{"compound": "F on O's site in amorphous InGaZnO4 of low density (5.53 g/cm³)", "method": "HSE06", "remark": "a learned potential made the glass; not checked against measurements; some of its traps are shallow in r2SCAN, and may ionise in a larger cell", "standard deviation of the ε(+1/-1) transition level across defect sites [eV]": 0.26}